Calculated properties

With scalar-relativistic LDA, we obtain for a single gas-phase pair of neutral S and Cl atoms (lowest state found, impact parameter b = 0, vs. E_cm) (remark: not checked against measurements) a distance of closest approach at 1 eV of 1.509 angstrom, a distance of closest approach at 3 eV of 1.456 angstrom, a distance of closest approach at 10 eV of 1.337 angstrom, a distance of closest approach at 30 eV of 1.168 angstrom, a distance of closest approach at 100 eV of 0.930 angstrom and a distance of closest approach at 300 eV of 0.663 angstrom. Calculations on a single gas-phase pair of neutral Na and Ba atoms (lowest state found, impact parameter b = 0, vs. E_cm) with scalar-relativistic ωB97M-V (remark: not checked against measurements) yield a distance of closest approach at 1 eV of 2.705 angstrom, a distance of closest approach at 3 eV of 2.207 angstrom, a distance of closest approach at 10 eV of 1.751 angstrom, a distance of closest approach at 30 eV of 1.391 angstrom, a distance of closest approach at 100 eV of 1.023 angstrom and a distance of closest approach at 300 eV of 0.770 angstrom. With scalar-relativistic CCSD(T), we obtain for a single gas-phase pair of neutral Rb and Pd atoms (lowest state found, impact parameter b = 0, vs. E_cm) (remark: not checked against measurements) a distance of closest approach at 1000 eV of 0.665 angstrom and a distance of closest approach at 3000 eV of 0.4715 angstrom. With scalar-relativistic CCSD(T), we obtain for a single gas-phase pair of neutral Cr and Tc atoms (lowest state found, impact parameter b = 0, vs. E_cm) (remark: not checked against measurements) a distance of closest approach at 30 eV of 1.202 angstrom, a distance of closest approach at 100 eV of 0.991 angstrom, a distance of closest approach at 300 eV of 0.795 angstrom, a distance of closest approach at 1000 eV of 0.593 angstrom and a distance of closest approach at 3000 eV of 0.4106 angstrom. Calculations on an isolated pair of neutral Ga and Sr atoms (lowest electronic state found, head-on collision, by centre-of-mass energy) with scalar-relativistic Hartree-Fock (remark: not checked against measurements) yield a distance of closest approach at 1 eV of 2.437 angstrom, a distance of closest approach at 3 eV of 2.147 angstrom, a distance of closest approach at 10 eV of 1.766 angstrom, a distance of closest approach at 30 eV of 1.423 angstrom, a distance of closest approach at 100 eV of 1.090 angstrom and a distance of closest approach at 300 eV of 0.829 angstrom. Calculations on a single gas-phase pair of neutral Ti and Te atoms (lowest state found, impact parameter b = 0, vs. E_cm) with scalar-relativistic Hartree-Fock (remark: not checked against measurements) yield a distance of closest approach at 1000 eV of 0.612 angstrom and a distance of closest approach at 3000 eV of 0.4259 angstrom. Calculations on a single gas-phase pair of neutral As and Rh atoms (lowest state found, impact parameter b = 0, vs. E_cm) with scalar-relativistic PBE0 (remark: not checked against measurements) yield a distance of closest approach at 1000 eV of 0.629 angstrom and a distance of closest approach at 3000 eV of 0.4555 angstrom. With scalar-relativistic ωB97M-V, we obtain for a single gas-phase pair of neutral Br and Pt atoms (lowest state found, impact parameter b = 0, vs. E_cm) (remark: not checked against measurements; lacks spin-orbit coupling, which matters here) a distance of closest approach at 1 eV of 1.815 angstrom, a distance of closest approach at 3 eV of 1.744 angstrom, a distance of closest approach at 10 eV of 1.603 angstrom, a distance of closest approach at 30 eV of 1.411 angstrom and a distance of closest approach at 100 eV of 1.165 angstrom. With scalar-relativistic ωB97M-V, we obtain for an isolated pair of neutral La and Hf atoms (lowest electronic state found, head-on collision, by centre-of-mass energy) (remark: not checked against measurements; lacks spin-orbit coupling, which matters here) a distance of closest approach at 1 eV of 2.024 angstrom, a distance of closest approach at 3 eV of 1.934 angstrom, a distance of closest approach at 10 eV of 1.758 angstrom, a distance of closest approach at 30 eV of 1.534 angstrom, a distance of closest approach at 100 eV of 1.254 angstrom and a distance of closest approach at 300 eV of 1.001 angstrom. Calculations on a single gas-phase pair of neutral B and Rb atoms (lowest state found, impact parameter b = 0, vs. E_cm) with scalar-relativistic PBE0 (remark: not checked against measurements) yield a distance of closest approach at 1 eV of 1.905 angstrom, a distance of closest approach at 3 eV of 1.686 angstrom, a distance of closest approach at 10 eV of 1.366 angstrom, a distance of closest approach at 30 eV of 1.095 angstrom, a distance of closest approach at 100 eV of 0.817 angstrom and a distance of closest approach at 300 eV of 0.572 angstrom. Calculations on a single gas-phase pair of neutral Cr and Ir atoms (lowest state found, impact parameter b = 0, vs. E_cm) with scalar-relativistic r2SCAN (remark: not checked against measurements) yield a distance of closest approach at 300 eV of 0.850 angstrom, a distance of closest approach at 1000 eV of 0.640 angstrom and a distance of closest approach at 3000 eV of 0.4609 angstrom. Calculations on a single gas-phase pair of neutral Na and Sc atoms (lowest state found, impact parameter b = 0, vs. E_cm) with scalar-relativistic Hartree-Fock (remark: not checked against measurements) yield a distance of closest approach at 1 eV of 2.567 angstrom, a distance of closest approach at 3 eV of 2.007 angstrom, a distance of closest approach at 10 eV of 1.528 angstrom, a distance of closest approach at 30 eV of 1.208 angstrom, a distance of closest approach at 100 eV of 0.869 angstrom and a distance of closest approach at 300 eV of 0.610 angstrom. With scalar-relativistic r2SCAN, we obtain for a single gas-phase pair of neutral Ni and Ge atoms (lowest state found, impact parameter b = 0, vs. E_cm) (remark: not checked against measurements) a distance of closest approach at 1000 eV of 0.554 angstrom and a distance of closest approach at 3000 eV of 0.3892 angstrom. With scalar-relativistic MP2, we obtain for an isolated pair of neutral C and Al atoms (lowest electronic state found, head-on collision, by centre-of-mass energy) (remark: not checked against measurements) a distance of closest approach at 1 eV of 1.429 angstrom, a distance of closest approach at 3 eV of 1.352 angstrom, a distance of closest approach at 10 eV of 1.181 angstrom, a distance of closest approach at 30 eV of 0.939 angstrom, a distance of closest approach at 100 eV of 0.656 angstrom and a distance of closest approach at 300 eV of 0.4577 angstrom. With scalar-relativistic Hartree-Fock, we obtain for a single gas-phase pair of neutral Nb and Pd atoms (lowest state found, impact parameter b = 0, vs. E_cm) (remark: not checked against measurements) a distance of closest approach at 1000 eV of 0.685 angstrom and a distance of closest approach at 3000 eV of 0.4847 angstrom. With scalar-relativistic ωB97M-V, we obtain for an isolated pair of neutral As and La atoms (lowest electronic state found, head-on collision, by centre-of-mass energy) (remark: not checked against measurements) a distance of closest approach at 1 eV of 1.941 angstrom, a distance of closest approach at 3 eV of 1.868 angstrom, a distance of closest approach at 10 eV of 1.707 angstrom, a distance of closest approach at 30 eV of 1.489 angstrom, a distance of closest approach at 100 eV of 1.193 angstrom and a distance of closest approach at 300 eV of 0.921 angstrom. Calculations on a single gas-phase pair of neutral C and Fe atoms (lowest state found, impact parameter b = 0, vs. E_cm) with scalar-relativistic Hartree-Fock (remark: not checked against measurements) yield a distance of closest approach at 3000 eV of 0.2077 angstrom. Calculations on an isolated pair of neutral Cl and Ir atoms (lowest electronic state found, head-on collision, by centre-of-mass energy) with scalar-relativistic PBE0 (remark: not checked against measurements) yield a distance of closest approach at 300 eV of 0.832 angstrom, a distance of closest approach at 1000 eV of 0.599 angstrom and a distance of closest approach at 3000 eV of 0.4229 angstrom. With scalar-relativistic r2SCAN, we obtain for a single gas-phase pair of neutral Ne and P atoms (lowest state found, impact parameter b = 0, vs. E_cm) (remark: not checked against measurements) a distance of closest approach at 1 eV of 2.140 angstrom, a distance of closest approach at 3 eV of 1.767 angstrom, a distance of closest approach at 10 eV of 1.283 angstrom, a distance of closest approach at 30 eV of 1.014 angstrom, a distance of closest approach at 100 eV of 0.774 angstrom and a distance of closest approach at 300 eV of 0.572 angstrom. Calculations on a single gas-phase pair of neutral N and As atoms (lowest state found, impact parameter b = 0, vs. E_cm) with scalar-relativistic LDA (remark: not checked against measurements) yield a distance of closest approach at 1 eV of 1.239 angstrom, a distance of closest approach at 3 eV of 1.208 angstrom, a distance of closest approach at 10 eV of 1.128 angstrom, a distance of closest approach at 30 eV of 0.997 angstrom, a distance of closest approach at 100 eV of 0.793 angstrom and a distance of closest approach at 300 eV of 0.578 angstrom. Calculations on a free pair of neutral tantalum atoms (lowest state found, impact parameter b = 0, vs. E_cm) with scalar-relativistic Hartree-Fock (remark: not checked against measurements) yield a distance of closest approach at 300 eV of 0.973 angstrom, a distance of closest approach at 1000 eV of 0.751 angstrom and a distance of closest approach at 3000 eV of 0.573 angstrom. With scalar-relativistic Hartree-Fock, we obtain for a single gas-phase pair of neutral Sc and Cs atoms (lowest state found, impact parameter b = 0, vs. E_cm) (remark: not checked against measurements) a distance of closest approach at 3 eV of 2.437 angstrom, a distance of closest approach at 10 eV of 1.940 angstrom, a distance of closest approach at 30 eV of 1.569 angstrom, a distance of closest approach at 100 eV of 1.187 angstrom, a distance of closest approach at 300 eV of 0.890 angstrom and a distance of closest approach at 1000 eV of 0.615 angstrom. Calculations on a single gas-phase pair of neutral Ni and Au atoms (lowest state found, impact parameter b = 0, vs. E_cm) with scalar-relativistic Hartree-Fock (remark: not checked against measurements) yield a distance of closest approach at 1 eV of 2.033 angstrom, a distance of closest approach at 3 eV of 1.896 angstrom, a distance of closest approach at 10 eV of 1.656 angstrom, a distance of closest approach at 30 eV of 1.409 angstrom, a distance of closest approach at 100 eV of 1.121 angstrom and a distance of closest approach at 300 eV of 0.880 angstrom. With scalar-relativistic ωB97M-V, we obtain for a single gas-phase pair of neutral K and Bi atoms (lowest state found, impact parameter b = 0, vs. E_cm) (remark: not checked against measurements; lacks spin-orbit coupling, which matters here) a distance of closest approach at 1 eV of 2.405 angstrom, a distance of closest approach at 3 eV of 2.160 angstrom, a distance of closest approach at 10 eV of 1.821 angstrom, a distance of closest approach at 30 eV of 1.515 angstrom and a distance of closest approach at 100 eV of 1.185 angstrom. Calculations on a single gas-phase pair of neutral Sr and Mo atoms (lowest state found, impact parameter b = 0, vs. E_cm) with scalar-relativistic LDA (remark: not checked against measurements) yield a distance of closest approach at 1000 eV of 0.650 angstrom and a distance of closest approach at 3000 eV of 0.465 angstrom. With scalar-relativistic CCSD(T), we obtain for a single gas-phase pair of neutral B and Ar atoms (lowest state found, impact parameter b = 0, vs. E_cm) (remark: not checked against measurements) a distance of closest approach at 1 eV of 2.008 angstrom, a distance of closest approach at 3 eV of 1.595 angstrom, a distance of closest approach at 10 eV of 1.247 angstrom, a distance of closest approach at 30 eV of 0.996 angstrom, a distance of closest approach at 100 eV of 0.733 angstrom and a distance of closest approach at 300 eV of 0.4831 angstrom. With scalar-relativistic PBE0, we obtain for a single gas-phase pair of neutral La and Lu atoms (lowest state found, impact parameter b = 0, vs. E_cm) (remark: not checked against measurements) a distance of closest approach at 1 eV of 2.132 angstrom, a distance of closest approach at 3 eV of 2.012 angstrom, a distance of closest approach at 10 eV of 1.797 angstrom, a distance of closest approach at 30 eV of 1.540 angstrom, a distance of closest approach at 100 eV of 1.250 angstrom and a distance of closest approach at 300 eV of 0.995 angstrom. Calculations on a single gas-phase pair of neutral P and Ti atoms (lowest state found, impact parameter b = 0, vs. E_cm) with scalar-relativistic PBE0 (remark: not checked against measurements) yield a distance of closest approach at 1 eV of 1.642 angstrom, a distance of closest approach at 3 eV of 1.568 angstrom, a distance of closest approach at 10 eV of 1.404 angstrom, a distance of closest approach at 30 eV of 1.180 angstrom, a distance of closest approach at 100 eV of 0.926 angstrom and a distance of closest approach at 300 eV of 0.687 angstrom. Calculations on a single gas-phase pair of neutral B and Cs atoms (lowest state found, impact parameter b = 0, vs. E_cm) with scalar-relativistic PBE0 (remark: not checked against measurements) yield a distance of closest approach at 1 eV of 1.933 angstrom, a distance of closest approach at 3 eV of 1.750 angstrom, a distance of closest approach at 10 eV of 1.471 angstrom, a distance of closest approach at 30 eV of 1.202 angstrom, a distance of closest approach at 100 eV of 0.897 angstrom and a distance of closest approach at 300 eV of 0.639 angstrom. With scalar-relativistic Hartree-Fock, we obtain for a single gas-phase pair of neutral C and Ga atoms (lowest state found, impact parameter b = 0, vs. E_cm) (remark: not checked against measurements) a distance of closest approach at 1 eV of 1.520 angstrom, a distance of closest approach at 3 eV of 1.437 angstrom, a distance of closest approach at 10 eV of 1.247 angstrom, a distance of closest approach at 30 eV of 1.014 angstrom, a distance of closest approach at 100 eV of 0.743 angstrom and a distance of closest approach at 300 eV of 0.542 angstrom. With scalar-relativistic LDA, we obtain for a single gas-phase pair of neutral O and Au atoms (lowest state found, impact parameter b = 0, vs. E_cm) (remark: not checked against measurements) a distance of closest approach at 1 eV of 1.425 angstrom, a distance of closest approach at 3 eV of 1.377 angstrom, a distance of closest approach at 10 eV of 1.268 angstrom, a distance of closest approach at 30 eV of 1.113 angstrom, a distance of closest approach at 100 eV of 0.898 angstrom and a distance of closest approach at 300 eV of 0.695 angstrom. Calculations on an isolated pair of neutral La and Tl atoms (lowest electronic state found, head-on collision, by centre-of-mass energy) with scalar-relativistic MP2 (remark: not checked against measurements; less sure, as one determinant describes the pair poorly) yield a distance of closest approach at 1000 eV of 0.789 angstrom.